Simulation summary

crystal, symmetry, system, functional, result, experiment
ScIn2GaN4, C2/m, "(010) surface, 6.4 Å film", DFT-PBEsol, IP 4.7 eV, -
Ca2Cu3AlGe4, P-4m2, -, DFT-r2SCAN, DOS near E_F (about ±0.4 eV) 0.255 states/eV per atom, -
TaWN, P31m, "S substituting for N (site 2 of 2), 1 in 9", DFT-PBEsol, DOS near E_F (about ±0.4 eV) 0.498 states/eV per atom, -
(010) Pt7Cu4 surface, "P-1, no. 2", t_film = 13.8 Å, DFT-r2SCAN, calculated bandgap energy 0.0 eV, -
H4NCl, "P-43m, no. 215", -, DFT-HSE06, compression modulus 24 GPa, "H4NCl (solid, Pm-3m): bulk modulus = 19.7 GPa"
(100) Cs2PtH4 surface, "P42/mnm, no. 136", t_film = 15.2 Å, TPSS, EA 1.0 eV, -
(11-20) Ru2IrCo surface, "P-6m2, no. 187", t_film = 6.7 Å, DFT-r2SCAN, mean nearest-neighbour distance 2.523 Å; distance between the top and bottom atomic planes of the slab 5.288 Å; shortest interatomic distance 2.408 Å, -
TiRh4Zn2Al, "P4/mmm, no. 123", "neutral aluminum antisite on the rhodium site (Al_Rh), pure-element reservoirs, 32-atom supercell", PET-OMat-S (machine-learned potential), formation energy 1.2 eV, -